Calculated properties

At the transition-state theory on optB88-vdW//r2SCAN+rVV10 level, Hf(NO3)4 adsorbed on a-HfO2 (6.7 OH/nm²) (1.19 nm² slab cell, gas phase at 10 Pa) (remark: not checked against measurements; a lower, reacted state exists; one patch of a glass that a learned potential made) shows a log10(equilibrium coverage) of the molecularly adsorbed species at 250 °C, as a fraction of sites and with reactions neglected of 0.0.
At the ωB97M-V//ωB97X-D3(BJ) level, gaseous SbOBr2 (name: dibromooxoantimony) (remark: not a one-electron transition, so may not be a spectrum's first strong band) shows a positive-ion energy change on relaxing from the neutral's geometry (ion undergoes rearrangement) of -1.51 eV.
At the optB88-vdW//rev-vdW-DF2 level, the elementary step MoCl5* + SiH3* → MoCl4* + SiH3Cl* on Si-terminated tetragonal MoSi2(112) (remark: the same calculation in rev-vdW-DF2 missed its lab check; only an estimate, as no saddle converged; further bonds break past the saddle) shows an activation energy Ea (reference: reactants adsorbed separately) of 1.65 eV.
According to HSE06+rVV10 on r2SCAN+rVV10 geometries, single Ag atom on suspended single-layer 1H-MoS2 with one V_S in the top face (binding site reached from above, in-plane periodic sheet, 80 atoms per cell excluding the adatom) has an absolute HOMO level on the vacuum scale, atom side of -5.44 eV and an energy of the lowest unoccupied state referenced to the atom-side vacuum level of -4.53 eV.